Simulation summary

wurtzite-phase Al<sub>0.75</sub>Y<sub>0.25</sub>N (0001) layer between two grounded Nb-terminated NbN (111) contacts, abrupt-interface single-domain slab with 8 cation planes, minority cations forming ordered zigzag chains, film lattice imposed in plane on NaCl-structure NbN, polarization directed toward higher plane numbers
functional: r2SCAN+rVV10
remark: not checked against measurements; the electrode is strained by up to 7.4%; an electrode reconstructed
out-of-plane polar cation-anion offset in cation plane 1: 0.56 Å
out-of-plane polar cation-anion offset in cation plane 2: 0.58 Å
out-of-plane polar cation-anion offset in cation plane 3: 0.57 Å
out-of-plane polar cation-anion offset in cation plane 4: 0.57 Å
out-of-plane polar cation-anion offset in cation plane 5: 0.57 Å
out-of-plane polar cation-anion offset in cation plane 6: 0.58 Å

a-Si<sub>3</sub>N<sub>4</sub> with an areal density of 4.3 per nm² for NH<sub>2</sub> and 4.3 per nm² for NH, bis(ethylcyclopentadienyl)ruthenium adsorbed on a full inhibitor layer of butanoic acid (bound by nPrCOOH + NH2* → C4H7O2* + NH3; 4.3 per nm²), in-plane cell area 1.16 nm²
functional: r2SCAN+rVV10
remark: not checked against measurements; one patch of a glass that a learned potential made; the slab has a lower form
molecular adsorption energy (negative if bound): -0.84 eV

dried amorphous SiO2, with strained, exposed Si and 1.4 free OH per nm², In atom (in C2H6In; bonded to 2 C, and to O of the surface) of reacted InMe3 (split into C2H6In (on O) and CH3 (on Si)), coverage 0.69 per nm²
functional: PBEsol ΔSCF on r2SCAN+rVV10 geometries
remark: its lab check passed, but had no case like this; one small patch, and a learned potential made the glass; the surface is metastable, as it has a lower form; its calibration, in a metal, may not carry over; other products may be lower
core-level In 3d5/2 binding energy (from the vacuum level of the adsorbate-free surface, calibrated to one measured line): 451.00 eV

the reaction CO* → C* + O* on Si-terminated PtSi(011) (axes b < a < c)
functional: harmonic transition-state theory on RPBE//rev-vdW-DF2
remark: the surface itself rearranges; a much lower path may exist
log10 of the forward rate constant in s⁻¹ (200 °C): -14.6
log10 of the forward rate constant in s⁻¹ (300 °C): -10.0
log10 of the forward rate constant in s⁻¹ (400 °C): -6.7
log10 of the backward rate constant in s⁻¹ (300 °C, per site at unit coverages): 0.7
log10 of the reaction probability per collision from the gas (300 °C): -22.8

monolayer of MoS2, one impact of a neutral 25 eV H atom, incident along the normal, on a line that passes 1.44 Å from S at the top and 1.89 Å from S at the top, slab at 0 K
functional: PBEsol molecular dynamics
remark: not checked against measurements; one trajectory, not a mean
kinetic energy of the transmitted H: 25.01 eV
share of its energy that the transmitted H keeps: 100 %

otherwise H-passivated 4H-SiC(000-1), reaction PH2* → PH* + H* (decomposition of an adsorbed fragment; the group's H moves to a surface C atom that is two bonds from its site) at two neighbouring top atoms (C-PH2 and bare C), in-plane supercell area 0.98 nm²
functional: r2SCAN+rVV10
zero-point correction to the activation barrier: -0.10 eV
zero-point correction to the reaction energy: 0.03 eV

Hf1 O4 Zr1 [Pc], Ta<sub>Hf</sub>–N<sub>O</sub> complex, polar o-phase, alternating Hf/Zr (001) layers, q = 0, 4-coordinate O site, defect point group C1
functional: RPBE at r2SCAN's lattice
bond length N-Ta (at the defect): 1.991 Å

gas-phase dissociative ionization e⁻ + GaCl(NEt2) → Ga(NEt2) + Cl⁺ + 2 e⁻
functional: r2SCAN-D4//ωB97X-D3(BJ)
remark: not checked against measurements
thermochemical threshold energy at 0 K: 15.70 eV